Calculated properties

According to ωB97X-D3(BJ), the transition state of the gas-phase protolysis Sc(Me-amd)Cp2 + N2H4 → Sc(Me-amd)(NH2NH)Cp + CpH (singlet path; Me-amd: N,N'-dimethylacetamidinate) has a bond-breaking Sc···C distance of 2.90 Å, an order of the breaking scandium-carbon bond from Mayer analysis of 0.39, a bond-breaking H···N distance of 1.48 Å, an order of the breaking hydrogen-nitrogen bond from Mayer analysis of 0.25, a length of the developing scandium–nitrogen bond of 2.12 Å and a BO_Mayer(Sc–N) of the forming bond of 1.05.